Crystal & Symmetry & System & Method & Volume per atom [Å3/atom] \\
\hline
Cd1 Hg1 Se2 & P-4m2 & (2,2) superlattice & r²SCAN & 29.3 \\
Ag1 Au2 Bi2 In1 & P-4m2 & - & PET-OMat-S (machine-learned potential) & 26.0 \\